Calculated properties

## Ba4Sn3O10 in #139, H interstitial (H(i))
DD-RSH-CAM results
trap level Et − Ev (+/0): 4.40 eV
trap depth Ec − Et (+/0): 0.01 eV

## ZnSb2O4 in #135, substitutional Ni impurity at the Zn site (Ni(Zn))
HSE06 results
trap level Et − Ev (+/0): 0.40 eV
trap depth Ec − Et (+/0): 3.22 eV